Simulation summary

With G₀W₀@r2SCAN + r2SCAN relaxation energies, we obtain for Nb on Be's site in wurtzite BeO in P63mc (remark: less sure for a partly filled d or f shell; an unsure finite-size correction; the host's gap may be too narrow; not converged with the cell's size; not checked against measurements) a transition level above valence band (+3/+2) of 3.26 eV and a transition level above valence band (-3/-4) of 10.11 eV. With r2SCAN with HSE06 band edges, we obtain for Al-site Au (Au_Al) in YAG (Al5O12Y3) in Ia-3d (24d Wyckoff site with 4 oxygen neighbors, average site–O distance 1.77 Å) (remark: spin-orbit coupling matters here, and is left out; less sure for a partly filled d or f shell; the carriers may be the host's own; a charge may not be stable; the host's gap may be too narrow) a transition level above valence band (+2/+1) of 0.68 eV and a transition level below conduction band (+2/+1) of 5.57 eV. Calculations on a N–vacancy defect pair (N_O–V_Zn) in GaInO4Zn in P2/m (with an ordered cation distribution, O site with local environment 2 Ga + 2 Zn, mean neighbour distance 2.03 Å, net spin moment 0 μB when the charge is -1 and 1 μB when it is -2, in a metastable geometry when it is -1) with DFT-r2SCAN (remark: one charge is never the lowest (negative U); a lower electronic state was found; this method missed its lab check) yield a transition level above valence band (-1/-2) of 0.16 eV and a transition level below conduction band (-1/-2) of 1.63 eV. Calculations on P-site F (F_P) in ordered Ga0.75Al0.25P in P-43m (ordered alloy) with DFT-HSE06 yield a transition level above valence band (+2/0) of 1.00 eV and a transition level below conduction band (+2/0) of 1.29 eV. With DFT-HSE06, we obtain for Zn-site Rh (Rh_Zn) in ordered ZnSe0.25S0.75 in P-43m (ordered alloy) (remark: less sure for a partly filled d or f shell; the host's gap may be too narrow) a transition level above valence band (+1/0) of 0.49 eV, a transition level below conduction band (+1/0) of 2.55 eV, a transition level above valence band (0/-1) of 2.14 eV and a transition level below conduction band (0/-1) of 0.89 eV. Calculations on a substitutional vanadium impurity in diamond (C) (net magnetization 0 μB (q = +1), 1 μB (q = 0)) with HISS (remark: this method missed its lab check) yield a transition level above valence band (+1/0) of 1.43 eV and a transition level below conduction band (+1/0) of 4.59 eV. Calculations on Cd-site Gd (Gd_Cd) in hexagonal CdS with r2SCAN+rVV10 with HSE06 band edges + a hydrogenic model with r2SCAN's band mass (remark: this method missed its lab check; 4f levels left out) yield a transition level above valence band (+1/0) of 2.20 eV and a transition level below conduction band (+1/0) of 0.03 eV. With DFT-HSE06, we obtain for Ta-site Re (Re_Ta) in ferroelectric LiO3Ta (remark: spin-orbit coupling matters here, and is left out; less sure for a partly filled d or f shell; a charge may not be stable; the host's gap is unsure) a transition level above valence band (-1/-2) of 5.19 eV and a transition level below conduction band (-1/-2) of 0.23 eV. With r2SCAN with HSE06 band edges + a polaron self-interaction correction, we obtain for In-site Ca (Ca_In) in hexagonal InN (remark: an unsure finite-size correction; may be too deep; this method missed its lab check) a transition level above valence band (0/-1) of 0.21 eV and a transition level below conduction band (0/-1) of 0.46 eV. With DFT-HSE06, we obtain for a Zn–H defect pair (Zn_Al–H_i) in sapphire (Al2O3) (total spin moment of 0 μB in the 0 charge state and 1 μB in the -1 charge state, with a metastable structure in the -1 charge state) (remark: one charge is never the lowest (negative U)) a transition level above valence band (0/-1) of 6.90 eV and a transition level below conduction band (0/-1) of 1.21 eV. Calculations on one additional Co atom in an amorphous SiOₓ network with x = 1.5 (average of the lowest-energy sites of the cells) with HSE06 on r2SCAN geometries (remark: not checked against measurements; the glass is a bond-switching model) yield a transition level above valence band (0/-1) of 2.70 eV. With r2SCAN+rVV10 on r2SCAN geometries, we obtain for amorphous ZrO2 with one added Mo atom (average of the lowest-energy sites of the cells) (remark: not checked against measurements; a learned potential made the glass; an electronic state is unsure; charge or spin leaves the guest in some cells) a transition level above valence band (+2/0) of 3.22 eV. With DFT-HSE06, we obtain for Os on Ti's site in rutile TiO2 in P42/mnm (net spin 2 μB at charge 0 and 1 μB at charge -1) (remark: depends on the cell's size) a transition level above valence band (0/-1) of 2.76 eV and a transition level below conduction band (0/-1) of 0.66 eV. With DFT-HSE06, we obtain for a Mg–vacancy defect pair (Mg_Si–V_O) in α-quartz O2Si (net magnetization 1 μB (q = +1), 0 μB (q = 0)) a transition level above valence band (+1/0) of 1.33 eV and a transition level below conduction band (+1/0) of 6.49 eV. With DFT-HSE06, we obtain for a Sc–vacancy defect pair (Sc_Al–V_Al) in wurtzite AlN (total spin moment of 1 μB in the -2 charge state and 0 μB in the -3 charge state, with a metastable structure in the -2 charge state) a transition level above valence band (-2/-3) of 2.75 eV and a transition level below conduction band (-2/-3) of 2.84 eV. With r2SCAN+rVV10+SOC, we obtain for Ni_W–H_ad defect pair in a free-standing trigonal-prismatic (2H) WS2 monolayer (remark: such values missed their lab check) a transition level above valence band (+1/0) of 0.14 eV, a transition level below conduction band (+1/0) of 1.57 eV, a transition level relative to the vacuum level (+1/0) of -5.58 eV, a transition level above valence band (0/-1) of 1.09 eV, a transition level below conduction band (0/-1) of 0.62 eV and a transition level relative to the vacuum level (0/-1) of -4.64 eV.